Computed values

bilayer of α-In2Se3-type In2Te3, upper layer fourfold side up and lower layer fourfold side down, sliding from AbBcA BaCcB to AbBcA CbAaC stacking, sites lettered from the bottom, anions in capitals | r2SCAN+rVV10 (remark: not checked against measurements) | magnitude of the electrostatic potential drop across a lone α-In2Se3-type In2Te3 layer on this lattice: 1.005 V | 2D elastic tensor component C11 of one layer: 62.7 N/m | 2D elastic tensor component C12 of one layer: 24.2 N/m